DFT (PBEsol) predicts that a neutral Pt monovacancy (V_Pt) (site 2 of 3) in Pt4 Th3 in R3̄ (28-atom host supercell, Th-rich regime) has an E_f of -0.2 eV. HSE06 hybrid DFT predicts that a neutral In monovacancy (V_In) (10-fold site) in In5 Pt1 in I4/mcm (24-atom host supercell, Pt-rich regime) (remark: doubtful: it includes the strain energy of another functional's geometry) has an E_f of 0.2 eV. r2SCAN meta-GGA gives neutral antisite Ga on the Zn sublattice (Ga_Zn) in Ga2 O4 Zn1 in Imma (28-atom supercell, referenced to the pure elements) an E_f of 0.7 eV. DFT-LDA gives a neutral Sn vacancy (3-fold site) in KNaSn2Cl6 in R3 (30-atom cell, from the pure elements) (remark: doubtful: it includes the strain energy of another functional's geometry) an E_f of 1.7 eV. PET-OMat-S (machine-learned potential) gives neutral antisite Hf on the Cu sublattice (Hf_Cu) in ordered HfPdCuIn₀.₅Ga₀.₅ in P4̄m2 (32-atom supercell, referenced to the pure elements) an E_f of 0.8 eV. r2SCAN meta-GGA gives a neutral N vacancy in CdHgC4N4S4 in P1 (28-atom cell, from the pure elements) an E_f of 2.7 eV. MACE-MPA-0 (machine-learned potential) predicts that a neutral O monovacancy (V_O) in Hf1 O1 Zr2 in Pnna (32-atom supercell, referenced to the pure elements) has an E_f of 5.6 eV. DFT (PBEsol) predicts that a neutral C interstitial (Cᵢ) in Ni4 Ru1 in I4/m (30-atom host supercell, Ru-rich regime) has an E_f of 0.7 eV. r2SCAN+SOC gives a neutral Cu monovacancy (V_Cu) (5-fold site) in Cu2 O5 Ru1 in C2/m (32-atom supercell, referenced to the pure elements) (remark: doubtful: it includes the strain energy of another functional's geometry) an E_f of 1.6 eV. HSE06 hybrid DFT predicts that a neutral Zr monovacancy (V_Zr) (15-fold site) in C1 In1 Zr3 in C2/m (30-atom supercell, referenced to the pure elements) (remark: doubtful: it includes the strain energy of another functional's geometry) has an E_f of 5.0 eV. PET-OMat-S (machine-learned potential) gives neutral antisite Ga on the In sublattice (Ga_In) (site 2 of 4) in ordered In₀.₅Ga₀.₅P₀.₇₅As₀.₂₅ in R3m (48-atom supercell, referenced to the pure elements) an E_f of -0.5 eV. r2SCAN meta-GGA gives a neutral Si monovacancy (V_Si) (next to 6 Ir and 3 Ti) in Ir1 Si1 Ti1 in P31m (27-atom supercell, referenced to the pure elements) an E_f of 2.4 eV. DFT (PBEsol) predicts that a neutral Si monovacancy (V_Si) (next to 9 Si, 1 Ti, 2 W and 2 Zr) in ordered Zr₀.₅Ti₀.₅WSi₄ in C222 (24-atom supercell, referenced to the pure elements) has an E_f of 1.7 eV. r2SCAN meta-GGA predicts that neutral antisite Se on the Ag sublattice (Se_Ag) in Ag1 Cr1 Se3 Sr1 in P2₁/m (24-atom supercell, referenced to the pure elements) has an E_f of 1.5 eV. r2SCAN+rVV10 predicts that a neutral native Ca interstitial (Caᵢ) in C1 Ca2 Ga1 Ni2 in Immm (24-atom supercell, referenced to the pure elements) has an E_f of 2.4 eV. DFT-LDA predicts that a neutral N interstitial (Nᵢ) in ordered Zr₀.₅Ti₀.₅Te₂ in P2/m (48-atom supercell, referenced to the pure elements) (remark: doubtful: it includes the strain energy of another functional's geometry) has an E_f of -0.5 eV. r2SCAN-L gives a neutral As vacancy (site 3 of 3) in In3GaP2As2 in P-4m2 (32-atom cell, from the pure elements) (remark: doubtful: it includes the strain energy of another functional's geometry) an E_f of 2.4 eV. HSE06 hybrid DFT predicts that neutral antisite Zn on the In sublattice (Zn_In) in In1 N2 Ti4 Zn1 in P6̄m2 (32-atom supercell, referenced to the pure elements) (remark: doubtful: it includes the strain energy of another functional's geometry) has an E_f of -0.1 eV. r2SCAN+SOC gives neutral antisite Mo on the W sublattice (Mo_W) in ordered W₀.₂₅Mo₀.₇₅ in Pm3̄n (32-atom host supercell, W-rich regime) (remark: doubtful: it includes the strain energy of another functional's geometry) an E_f of -0.1 eV. rVV10 gives a neutral H interstitial (Hᵢ) in Mo3 Se8 Ti1 in P6̄m2 (36-atom supercell, referenced to the pure elements) an E_f of 0.0 eV. HSE06 hybrid DFT predicts that a neutral Sn monovacancy (V_Sn) in Se3 Sn2 Sr1 in P3̄m1 (24-atom supercell, referenced to the pure elements) (remark: doubtful: it includes the strain energy of another functional's geometry) has an E_f of 1.2 eV. DFT (PBEsol) gives a neutral Ga monovacancy (V_Ga) (next to 5 Ga, 2 La and 5 Zn) in Ga7 La1 Zn5 in C2 (26-atom supercell, referenced to the pure elements) (remark: doubtful) an E_f of 0.1 eV. r2SCAN meta-GGA gives a neutral N vacancy (site 1 of 5) in In4GaN5 in R3m (30-atom cell, from the pure elements) an E_f of 1.7 eV. r2SCAN meta-GGA gives a neutral Mg monovacancy (V_Mg) in ordered Mg₀.₅Hg₀.₅Te in P4̄m2 (32-atom supercell, referenced to the pure elements) (remark: doubtful) an E_f of 3.6 eV.